Task: estimate the hybrid DFT (HSE06) result for a Ga vacancy near the interface of pseudomorphic In0.5Ga0.5As on InP(001) (2.3 Å into the In0.5Ga0.5As from interface 1, at a site bonded to 4 As) (remark: one site in one model; the defect moves or rebonds away from this site; this method missed its lab check).
Answer: A_iso(115In) of the atom with the highest spin population, q = +2 780.8 MHz